formula & case & functional & remark & result \\
\hline
In-doped wurtzite CdS (P6₃mc) with 6.25% of the Cd sites replaced by In (1.2×10²¹ cm⁻³) & periodically repeated neutral impurity, at the pure host's r2SCAN+rVV10 lattice constants, SOC not included & LAK on r2SCAN geometries & not checked against measurements & doping-induced energy shift of the bottom level of the split CB edge manifold -0.213 eV; spectral weight of the lowest level of the split conduction band edge 91 %; shift of the second-lowest split CBM level upon doping 0.904 eV; Bloch spectral weight of the next-to-lowest level of the split CB edge 9 % \\
SiGe (F-43m) with V replacing 3.12% of the Si atoms (7.3×10²⁰ cm⁻³) & ordered-alloy model without spin-orbit coupling, periodic arrangement of neutral dopant atoms, undoped bulk r2SCAN cell dimensions & LAK on r2SCAN geometries & not checked against measurements & ΔE on doping (lowest sublevel of the split CB edge, majority spin) 0.016 eV; spectral weight of the lowest sublevel of the split conduction band edge (majority spin) 71 %; dopant-induced energy shift of the second-lowest level arising from conduction-band-edge splitting in the majority-spin channel 0.172 eV; majority-spin spectral weight of the second-lowest level of the split bottom of the conduction band 8 %; energy shift with doping of the third-lowest level split from the conduction band edge (majority spin) 0.423 eV; w3 of the split conduction band minimum (majority spin) 13 % \\
SiGe (F-43m) with N replacing 0.926% of the Ge atoms (2.2×10²⁰ cm⁻³) & long-range-ordered alloy, periodic impurities in the neutral charge state, lattice vectors from r2SCAN before doping, defect point group 3m, SOC off & LAK on r2SCAN geometries & not checked against measurements & dopant-induced shift of the lowest split conduction-band-edge level in the minority spin channel -0.100 eV; minority-spin CB edge spectral weight in the lowest split component 27 %; change in energy with doping of the next-to-lowest level split from the bottom of the conduction band, for minority spin 0.004 eV; spectral weight of the second-lowest-energy component of the split conduction band minimum in the minority-spin channel 47 %; minority-spin doping-induced shift of the third-lowest split conduction band edge level 0.113 eV; spectral weight of the third-lowest CBM-derived level (minority spin) 23 % \\
c-SrTiO3:Ce (Pm-3m) with Ce_Ti on 6.25% of Ti sites, 1.0×10²¹ cm⁻³ & periodic dopants in the neutral charge state, lattice vectors of the r2SCAN-relaxed undoped host, spin-orbit effects omitted & DFT (r2SCAN) & not checked against measurements; forms that distort the whole host were lower & doping-induced energy shift of the bottom level of the split CB edge manifold 0.057 eV; spectral weight of the lowest level of the split conduction band edge 77 %; shift of the second-lowest split CBM level upon doping 0.361 eV; Bloch spectral weight of the next-to-lowest level of the split CB edge 19 % \\
2H-phase MoS2 (P63/mmc) with 4.17% Os-for-Mo substitution (dopant concentration 7.7×10²⁰ cm⁻³) & bulk layered material, dopants in the neutral charge state, periodically repeated, pristine-host r2SCAN+rVV10 cell, C2v (mm2) point symmetry at the dopant site, without SOC & LAK on r2SCAN+rVV10 geometries & not checked against measurements & doping-induced energy shift of the bottom level of the split CB edge manifold -0.191 eV; spectral weight of the lowest level of the split conduction band edge 15 %; shift of the second-lowest split CBM level upon doping -0.149 eV; Bloch spectral weight of the next-to-lowest level of the split CB edge 9 %; energy shift upon doping of the third-lowest level of the split conduction band minimum -0.009 eV; spectral weight of the third-lowest split conduction-band-edge level 60 % \\
InAs (F-43m) with N replacing 1.56% of the As atoms (2.8×10²⁰ cm⁻³) & periodically repeated neutral impurity, at the pure host's r2SCAN+rVV10 lattice constants, SOC not included & TASK on r2SCAN geometries & not checked against measurements & doping-induced energy shift of the bottom level of the split CB edge manifold -0.220 eV; spectral weight of the lowest level of the split conduction band edge 83 %; shift of the second-lowest split CBM level upon doping 0.722 eV; Bloch spectral weight of the next-to-lowest level of the split CB edge 14 % \\
AlN:O (P63mc, [O] = 3.0×10²¹ cm⁻³, 6.25% of N sites) & periodic dopants in the neutral charge state, lattice vectors of the r2SCAN-relaxed undoped host, spin-orbit effects omitted & DFT (r2SCAN) & not checked against measurements & doping-induced energy shift of the bottom level of the split CB edge manifold -0.662 eV; spectral weight of the lowest level of the split conduction band edge 74 %; shift of the second-lowest split CBM level upon doping 0.542 eV; Bloch spectral weight of the next-to-lowest level of the split CB edge 23 % \\
InGaZnO4 (R3m) with Sb on 11.1% of the Ga sites (1.4×10²¹ cm⁻³) & crystal with Ga and Zn in separate layers, periodic array of neutral dopants, at the undoped r2SCAN lattice, site symmetry m, no spin-orbit coupling & DFT (r2SCAN) & not checked against measurements; another form is close in energy, and other methods may prefer it; the conduction band edge is ill-defined & doping-induced energy shift of the bottom level of the split CB edge manifold -0.708 eV; spectral weight of the lowest level of the split conduction band edge 69 %; shift of the second-lowest split CBM level upon doping 0.961 eV; Bloch spectral weight of the next-to-lowest level of the split CB edge 30 % \\
c-SrTiO3:Si (Pm-3m) with Si_Ti on 12.5% of Ti sites, 2.1×10²¹ cm⁻³ & periodic dopants in the neutral charge state, lattice vectors of the r2SCAN-relaxed undoped host, spin-orbit effects omitted & TASK on r2SCAN geometries & not checked against measurements & doping-induced energy shift of the bottom level of the split CB edge manifold 0.025 eV; spectral weight of the lowest level of the split conduction band edge 70 %; shift of the second-lowest split CBM level upon doping 0.309 eV; Bloch spectral weight of the next-to-lowest level of the split CB edge 22 % \\
AlP (F-43m) with Te on 3.12% of the P sites (7.6×10²⁰ cm⁻³) & periodic array of neutral dopants, at the undoped r2SCAN lattice, no spin-orbit coupling & DFT (r2SCAN) & not checked against measurements & doping-induced energy shift of the bottom level of the split CB edge manifold -0.197 eV; spectral weight of the lowest level of the split conduction band edge 33 %; shift of the second-lowest split CBM level upon doping 0.012 eV; Bloch spectral weight of the next-to-lowest level of the split CB edge 66 % \\
Tl-doped 3C-SiC (F-43m) with 3.12% of the C sites substituted (1.5×10²¹ cm⁻³) & periodic dopants in the neutral charge state, lattice vectors of the r2SCAN-relaxed undoped host, spin-orbit effects omitted & DFT (r2SCAN) & not checked against measurements; the conduction band edge is ill-defined & ΔE on doping (lowest sublevel of the split CB edge, majority spin) -0.380 eV; spectral weight of the lowest sublevel of the split conduction band edge (majority spin) 30 %; dopant-induced energy shift of the second-lowest level arising from conduction-band-edge splitting in the majority-spin channel 0.210 eV; majority-spin spectral weight of the second-lowest level of the split bottom of the conduction band 63 % \\